According to rev-vdW-DF2//r²SCAN+rVV10, the etch reaction CoCl2(s) + 2 Hdmae(g) → Co(dmae)2(g) + 2 HCl(g) (dmae = 2-dimethylaminoethoxide) of CoCl$_{2}$ bulk (R-3m) (remark: only r2SCAN+rVV10 has a lab check's verdict) has an overall energy of reaction per atom etched of 1.24 eV.